DFT results

## NbMoAlC (P63mc), neutral Al vacancy, 32-atom cell
r2SCAN results
mean outward shift of the defect site's first shell of neighbours: -0.006 Å
largest shift of a host atom: 0.071 Å